Simulation summary

| formula | system | theory | remark | result |
|---|---|---|---|---|
| the reaction Ti(cyclo[CCHCHCHCHCH])* → Ti* + cyclo[CCHCHCHCHCH]* on Si-terminated TiSi(210) (axes b < c < a) | - | RPBE//rev-vdW-DF2 | this method puts whole depositions too far uphill | reaction energy E_rxn, non-interacting separate adsorbates 1.75 eV |
| reaction TaCp(CO)* → Ta(Cp)* + CO* on Si-terminated TaSi2(10-12) | - | rev-vdW-DF2 | this method puts whole depositions too far uphill; the surface itself rearranges | reaction energy E_rxn, non-interacting separate adsorbates -0.09 eV |
| reaction Hhfac* → hfac* + H* on Cu(111) | Hhfac: hexafluoroacetylacetone (enol), hfac: hexafluoroacetylacetonate | optB88-vdW//rev-vdW-DF2 | not checked against measurements | reaction energy E_rxn, non-interacting separate adsorbates -0.10 eV |
| reaction Pt(cyclo[C(CH2)CHCHCHCH])* → Pt* + cyclo[C(CH2)CHCHCHCH]* on Si-terminated PtSi(011) (axes b < a < c) | - | rev-vdW-DF2 | this method puts whole depositions too far uphill | reaction energy E_rxn, non-interacting separate adsorbates 0.49 eV |
| the reaction SiF* → F* + Si* on Ru(0001) | - | optB88-vdW//rev-vdW-DF2 | not checked against measurements | reaction energy E_rxn, non-interacting separate adsorbates 1.24 eV |
| methylated amorphous SiO2 with 2.8 × 10¹⁴ Si-CH3/cm² and 1.4 × 10¹⁴ OH/cm² (SiOCH model) | reaction O-H* + AlMe3 → O-AlMe2* + CH4 (AlMe3 = trimethylaluminium), 1.45 nm² surface unit cell | optB88-vdW//r²SCAN+rVV10 | not checked against measurements; one patch of a glass that a learned potential made; the slab may have a lower form | ΔEr for forming the adsorbed products from the non-interacting reactants -2.40 eV; reaction energy from the separated reactants to the separated products -2.23 eV; by-product desorption energy 0.18 eV |
| the reaction W(CH3)2(CH)* → W(CH3)2* + CH* on W(110) | - | RPBE//rev-vdW-DF2 | this method puts whole depositions too far uphill | reaction energy E_rxn, non-interacting separate adsorbates -0.39 eV |
| reaction Rh(EtCp)(chd)* → Rh(cyclo[CH2CHCHCHCHCH])(EtCp)* + H* on Rh(211) | chd: 1,3-cyclohexadiene | rev-vdW-DF2 | this method puts whole depositions too far uphill; a bond is so stretched that an adsorbate may be little more than its pieces | reaction energy E_rxn, non-interacting separate adsorbates -1.68 eV |
| H-covered Si(001)-2×1, with its top layer of Ge | reaction H* + H* → H2(g) (recombinative desorption) with one atom from each of two neighbouring top atoms that aren't dimerised (GeH-H and GeH-H), surface cell area 2.36 nm² | RPBE//r²SCAN+rVV10 | not checked against measurements | reaction energy with products at infinite separation -0.36 eV; reaction energy with products still adsorbed -0.34 eV; product desorption energy -0.02 eV |
| dissociation of adsorbed CHNH2 into CNH2* and H* on Al-terminated θ-CuAl2(001) | - | RPBE//rev-vdW-DF2 | not checked against measurements | reaction energy E_rxn, non-interacting separate adsorbates 1.26 eV |
| SiH2I2_ads → SiHI2_ads + H_ads on silicon-terminated NiSi2(111) | - | rev-vdW-DF2 | not checked against measurements | reaction energy E_rxn, non-interacting separate adsorbates -0.88 eV |
| hydroxylated α-Al2O3(0001) surface (15.3 bridging OH nm⁻²) | reaction OH* + CF3COOH → O2CCF3* + H2O (surface group's replacement), surface cell area 1.37 nm² | ωB97M-V//r²SCAN+rVV10 | not checked against measurements | reaction energy from separated reactants to separated products -0.33 eV |
| a-HfO2 (6.7 OH/nm²) | reaction OH* + PhCOOH → C7H5O2* + H2O (PhCOOH = benzoic acid), 1.19 nm² surface unit cell | rev-vdW-DF2//r²SCAN+rVV10 | not checked against measurements; one patch of a glass that a learned potential made | ΔEr for forming the adsorbed products from the non-interacting reactants -1.40 eV; ΔE_rxn (separated reactants → separated products, surface annealed) -0.50 eV |
| dissociation of adsorbed cyclo[CH2CH2CH2CH2CH2] into cyclo[CH2CH2CH2CH2CH]* and H* on N/Ti-terminated TiN(100) | - | r²SCAN+rVV10//rev-vdW-DF2 | not checked against measurements | reaction energy E_rxn, non-interacting separate adsorbates 0.76 eV |
| WOF2* → WF2* + O* on the Si-terminated tetragonal WSi2(112) surface | - | rev-vdW-DF2 | this method puts whole depositions too far uphill; the surface itself rearranges | reaction energy E_rxn, non-interacting separate adsorbates -0.23 eV |
| the reaction CH3CH2C* → CH3CHC* + H* on Ir(111) | - | RPBE//rev-vdW-DF2 | not checked against measurements | reaction energy E_rxn, non-interacting separate adsorbates 0.26 eV |
| the reaction SiH2OCH(CH2N(CH3)2)(CH3)* → SiHOCH(CH2N(CH3)2)(CH3)* + H* on Ni(111) | - | rev-vdW-DF2 | not checked against measurements | reaction energy E_rxn, non-interacting separate adsorbates -0.42 eV |
| elementary step Al(CH3)2Cl* → Al(CH3)Cl* + CH3* on CoAl(110) with mixed Al/Co termination | - | r²SCAN+rVV10//rev-vdW-DF2 | this method puts whole depositions too far uphill; the slab's lower magnetic state isn't used | reaction energy E_rxn, non-interacting separate adsorbates -0.85 eV |
| otherwise H-covered 4H-SiC(000-1) with bilayer steps | reaction F* + H* → HF(g) (recombinative desorption) at two neighbouring atoms of a step's edge (Si-F and Si-H), 2.62 nm² cell | r²SCAN+rVV10 | not checked against measurements; a structure isn't fully relaxed; its electronic state is in doubt | reaction energy with products at infinite separation 4.63 eV |
| the reaction OSiO* → SiO* + O* on Si-terminated C54-TiSi2(111) | - | optB88-vdW//rev-vdW-DF2 | not checked against measurements | reaction energy E_rxn, non-interacting separate adsorbates 0.17 eV |
| fragmentation of adsorbed CH2CHCH into C2H2 and CH2 adspecies on Si-terminated CoSi2(111) | - | r²SCAN+rVV10//rev-vdW-DF2 | not checked against measurements | reaction energy E_rxn, non-interacting separate adsorbates -0.03 eV |
| otherwise H-covered Ge(001)-2×1 at ε∥ = +1.5% | reaction Cl* + H* → HCl(g) (recombinative desorption; both atoms leave one Ge atom) with both atoms from the first of two neighbouring top atoms that aren't dimerised (GeH-Cl and GeH-H), surface cell area 2.64 nm² | RPBE//r²SCAN+rVV10 | not checked against measurements | reaction energy with products at infinite separation 0.89 eV; reaction energy with products still adsorbed 0.93 eV; product desorption energy -0.04 eV |
| CHC_ads → C2_ads + H_ads on aluminum-terminated Al3Ta(110) | - | optB88-vdW//rev-vdW-DF2 | not checked against measurements | reaction energy E_rxn, non-interacting separate adsorbates 0.74 eV |
| conversion of adsorbed CH2CHCHCH2 and adsorbed oxygen into adsorbed CH2CHCCH2 and adsorbed OH on Mo(110) | - | RPBE//rev-vdW-DF2 | not checked against measurements | reaction energy E_rxn, non-interacting separate adsorbates 0.57 eV |
| dissociation of adsorbed cyclo[CCHCHCHCH] into cyclo[CCCHCHCH]* and H* on Al/Sc-terminated Al3Sc(111) | - | RPBE//rev-vdW-DF2 | not checked against measurements | reaction energy E_rxn, non-interacting separate adsorbates 0.02 eV |
| slab of Si(110) whose top-layer atoms are each capped with one H | etch step (*Si)(*SiH)SiCl2 → the surface without it + SiCl2(g) (SiCl2 leaving; once the site has reacted with 1 HCl), 1.25 nm² supercell | r²SCAN+rVV10 | not checked against measurements | reaction energy (to the adsorbed products, before desorption) 1.02 eV |
| hydroxylated tetragonal SrTiO3(001), SrO-ended, with 3.3 OH that bridge two Sr and 3.3 lattice OH per nm² | etch step *Sr + *OH + HBr(g) → *Sr-Br + H2O(g) (HBr turning OH into H2O, with its Br going to Sr), surface unit cell of 1.21 nm² | HSE06-D3(BJ)//r²SCAN+rVV10 | not checked against measurements; the surface is metastable, as it has a lower form | reaction energy from the separated reactants to the separated products -1.45 eV; energy change from the separated reactants to the products as adsorbed, desorption not included -2.03 eV; E_des of the gaseous product 0.57 eV |
| Al(111) with a terrace I density of 0.9 per nm² | etch step *AlI + *I → AlI2(g) (the Al is an adatom, and takes I from the terrace), surface unit cell of 1.10 nm² | r²SCAN+rVV10 | not checked against measurements | ΔE_rxn (to adsorbed products) -0.29 eV |
| surface reaction Mo(NH)Cl4(ads) → Mo(NH)Cl3(ads) + Cl(ads) on the Mo/N-terminated (001) plane of β-Mo2N | - | RPBE//rev-vdW-DF2 | this method puts whole depositions too far uphill; the program warned about an electronic state | reaction energy E_rxn, non-interacting separate adsorbates -0.53 eV |
| a-TiO2 (4.1 OH/nm²) | reaction [C6H5N]H* + Ru(EtCp)2 → [C6H5N]Ru(EtCp)* + EtCpH (Ru(EtCp)2 = bis(ethylcyclopentadienyl)ruthenium) at a full inhibitor layer of aniline (bound by aniline + OH* → C6H6N* + H2O; 2.7 per nm²), less one molecule per cell,, 1.46 nm² surface unit cell | rev-vdW-DF2//r²SCAN+rVV10 | not checked against measurements; one patch of a glass that a learned potential made; the separated products may be too high | reaction energy from the separated reactants to the separated products 0.94 eV |
| wurtzite CoO(0001) with 5.7 bridging OH per nm² (a model of cobalt's native oxide) | reaction [C2H3O2]* + Hf(NMe2)4 → NMe2* + [C2H3O2]Hf(NMe2)3* (Hf(NMe2)4 = tetrakis(dimethylamido)hafnium) at a full inhibitor layer of acetic acid (bound by AcOH + OH* → C2H3O2* + H2O; 5.7 per nm²), less one molecule per cell,, 1.40 nm² cell | rev-vdW-DF2//r²SCAN+rVV10 | not checked against measurements; other bonds change too; this method nearly closes the oxide's gap | ΔEr for forming the adsorbed products from the non-interacting reactants 0.28 eV |
| Al/Ni-terminated NiAl(110): AlH3(N(CH3)3)* -> AlH3* + N(CH3)3* | - | optB88-vdW//rev-vdW-DF2 | this method puts whole depositions too far uphill | reaction energy E_rxn, non-interacting separate adsorbates 0.16 eV |